| formula | symmetry | theory | E_f [eV per atom] |
|---|---|---|---|
| KCsGeS3 | C2/m, #12 | r2SCAN+rVV10 | -1.14 |
| V7Ti4CuO28 | P1, #1 | DFT-r2SCAN | -2.47 |